DFT results

| formula | symmetry | theory | width of hyperbolic range [eV] | mean interband ε2 from 800 to 2500 nm |
|---|---|---|---|---|
| Au1 La1 Pd1 | P-62m | r²SCAN | 0.00 | 33 |
| Ba2Pd2In3 | C2/m | r²SCAN | 0.00 | 30 |
| Au1 Ba1 Pd1 | P-6m2 | r²SCAN | 0.06 | 7.5 |
| Au2 Ca1 Ga2 | I4/mmm | r²SCAN | 0.00 | 30 |
| Ag1 Sr1 Te2 | I4/mmm | r2SCAN+rVV10 | 1.48 | 2.8 |
| Au1 Bi2 Y1 | P4/nmm | r2SCAN+rVV10 | 0.00 | 40 |
| Au1 Ba1 Pt1 Sr1 | P3m1 | r²SCAN | 0.00 | 14 |
| Ge4 La2 Pd1 Zn3 | P-4m2 | r²SCAN | 0.00 | 35 |
| Ge1 La2 Ni2 Si1 | P-6m2 | r²SCAN | 0.00 | 37 |
| Au2 Cs1 Hg2 Rb1 | P-3m1 | r²SCAN | 0.03 | 2.3 |
| Ba1 Sc1 Zn10 | Pmmm | r²SCAN | 0.00 | 35 |
| Ni1 Pt1 Sc1 Zn1 | I-4m2 | r²SCAN | 0.00 | 31 |
| Ba1 N1 Sn1 Sr2 | P4/mmm | r2SCAN+rVV10 | 0.00 | 4.4 |
| C1 N2 O3 Ti6 | C2/m | r²SCAN | 0.81 | 11 |
| Sr2NiZn4Ga3 | P-4m2 | r²SCAN | 0.00 | 38 |
| Pd1 Zr5 | P4/mmm | r²SCAN | 0.00 | 49 |
| Ge3 Pt2 Rh1 | R-3c | r²SCAN | 0.00 | 17 |
| Al3 Pa2 Zn1 | P6_3/mmc | r²SCAN | 0.00 | 69 |
| Pt1 Se2 Ti6 | P-62m | r²SCAN | 0.00 | 51 |
| Co8Cu | I4/mmm | r²SCAN | 0.00 | 34 |
| Ba3 Bi7 Pd2 | Cmmm | r2SCAN+rVV10 | 0.00 | 33 |
| Al2 Au6 Zr1 | P-3m1 | r²SCAN | 0.00 | 40 |
| Au3 La1 Zn9 | C2/m | r²SCAN | 0.00 | 60 |
| Cu1 Mg1 Sr1 | Immm | r²SCAN | 0.00 | 38 |
| V4GeC2 | Cmcm | r²SCAN | 0.00 | 44 |
| Cu2 Ni1 Sr1 | R-3m | r²SCAN | 0.00 | 17 |
| arsenic monoselenide | Pmma | r2SCAN+rVV10 | 1.69 | 0.36 |
| Al5 Cu1 Pd4 | P4/mmm | r²SCAN | 0.00 | 24 |
| CaRh3ZnSi | P-6m2 | r²SCAN | 0.00 | 38 |
| Cu1 Ru3 Sc4 | P4/mmm | r²SCAN | 0.00 | 34 |
| Sb2 Se1 | P2/m | r2SCAN+rVV10 | 0.00 | 64 |
| Ta2Nb3B6 | Cmmm | r²SCAN | 0.00 | 39 |